Simulation summary

| compound | space group | system | functional | result |
|---|---|---|---|---|
| GaZr₅ | Cmmm | - | PET-OMat-S (machine-learned potential) | lowest zone-center optical phonon frequency (negative if imaginary) 96.42 cm⁻¹ |
| Rh5Ni | P4/mmm | -2% uniaxial strain along [001] | r²SCAN | lowest zone-center optical phonon frequency (negative if imaginary) 103.7 cm⁻¹ |
| inverse perovskite OPbSr₃ | - | (110)-plane biaxial strain: -2% | PBEsol | lowest zone-center optical phonon frequency (negative if imaginary) 66.79 cm⁻¹ |
| BaCaPtO3 | C2/m | - | MACE-MPA-0 (machine-learned potential) | lowest zone-center optical phonon frequency (negative if imaginary) 69.85 cm⁻¹ |
| Ge₂Ru | C2/m | - | PET-MAD-S 1.6 (machine-learned potential) | lowest zone-center optical phonon frequency (negative if imaginary) 103.7 cm⁻¹ |
| Rh₃Sn | Pm3̄m | - | vdW-DF3-opt1 | lowest zone-center optical phonon frequency (negative if imaginary) 123.5 cm⁻¹ |
| Cu₅Sc | F4̄3m | - | MACE-MPA-0 (machine-learned potential) | lowest zone-center optical phonon frequency (negative if imaginary) 83.77 cm⁻¹ |
| Th3S3H3IBr2 | Cm | - | HSE06+D3(BJ) | lowest zone-center optical phonon frequency (negative if imaginary) 60.81 cm⁻¹ |
| Zn3Se2Te | C222 | - | PET-OMAD-S+D3(BJ) (machine-learned potential) | lowest zone-center optical phonon frequency (negative if imaginary) 52.94 cm⁻¹; average κL at 300 K 10.42 W/(m·K); isotopically pure lattice thermal conductivity κ_pure at 300 K, averaged over x, y and z 10.80 W/(m·K) |
| AlBP2 | R3m | at 4 GPa | PBEsol | lowest zone-center optical phonon frequency (negative if imaginary) 120.3 cm⁻¹; average κL at 300 K 70.18 W/(m·K); κL perpendicular to c at 300 K 73.40 W/(m·K); phonon thermal conductivity along the c-axis at 300 K 63.75 W/(m·K); isotopically pure lattice thermal conductivity κ_pure at 300 K, averaged over x, y and z 71.25 W/(m·K) |
| ordered Sr₂LaAl₀.₅In₀.₅O | I4/mmm | at the lattice parameters of Ca₄La₂AlInO₂ | HISS | lowest zone-center optical phonon frequency (negative if imaginary) -38.52 cm⁻¹ |
| AuCs₃K₂Sb₂ | R3̄m | (0001)-plane biaxial strain: +2.4% | r²SCAN | lowest zone-center optical phonon frequency (negative if imaginary) 30.60 cm⁻¹; ε∞ (isotropic average) 6.231; mean long-wavelength refractive index 2.496 |
| Ca3InO | Pm-3m | - | PET-OMAD-S (machine-learned potential) | lowest zone-center optical phonon frequency (negative if imaginary) 118.2 cm⁻¹ |
| MgNaO₂Rb | C2/c | - | HSE06 | lowest zone-center optical phonon frequency (negative if imaginary) 60.60 cm⁻¹ |
| GaIn₂P₂Sb | I4̄m2 | - | PBEsol | lowest zone-center optical phonon frequency (negative if imaginary) 39.87 cm⁻¹; average κL at 300 K 9.846 W/(m·K); κL perpendicular to c at 300 K 11.66 W/(m·K); isotopically pure lattice thermal conductivity κ_pure at 300 K, averaged over x, y and z 9.934 W/(m·K) |
| A15 IrTi₃ | - | (001)-plane biaxial strain: +1.2% | r²SCAN | lowest zone-center optical phonon frequency (negative if imaginary) 96.41 cm⁻¹ |